DFT-r2SCAN gives ScMn2Ga5 [I4/mmm] (no spin) (remark: doubtful: it includes the strain energy of another functional's geometry) a ΔE vs. FM start of 1118 meV per Mn atom.
DFT-r2SCAN predicts that Y3Ni3Zn2N2 [R-3m] has a formation enthalpy of -0.45 eV atom⁻¹.